Computed values

compound	symmetry	case	functional	remark	result
Mg4RhPd2Ag	R-3m, no. 166	+3% biaxial strain in the (11-20) plane	SevenNet-0 (machine-learned potential)	-	elastic strain energy 10.87 meV atom⁻¹; ⟨σ∥⟩ (tension positive) 3.347 GPa
LiMnAs	P4/nmm, no. 129	-	DFT (PBEsol)	not the ground state	formation energy -0.3 eV per atom